{"formula": "Cs2MgH4", "sg": "I4/mmm", "xc": "DD-RSH-CAM with spin-orbit coupling", "theoretical bandgap energy [eV]": 5.3}
{"formula": "ErScCuZn", "sg": "P4/nmm", "xc": "DFT-r2SCAN", "remark": "4f levels left out", "theoretical bandgap energy [eV]": 0.0}
{"formula": "NaCaIrH6", "sg": "F-43m", "xc": "DFT-HSE06", "theoretical bandgap energy [eV]": 4.8}
{"formula": "PbIr2S4", "sg": "Fd-3m", "xc": "DFT-HSE06", "theoretical bandgap energy [eV]": 0.8}
{"formula": "YGe2", "sg": "Cmcm", "xc": "DFT-r2SCAN", "theoretical bandgap energy [eV]": 0.0, "experimental value": "YGe2 (phase not stated): band gap 0 eV (a metal, no gap)"}
{"formula": "Na2Fe3O6", "sg": "C2/m", "xc": "r2SCAN+U+rVV10", "theoretical bandgap energy [eV]": 0.6}
{"formula": "LiCrTi2O6", "sg": "R3", "xc": "DFT-r2SCAN", "theoretical bandgap energy [eV]": 2.3}
{"formula": "CuC2S2", "sg": "P6/mmm", "xc": "r2SCAN+rVV10", "theoretical bandgap energy [eV]": 0.0}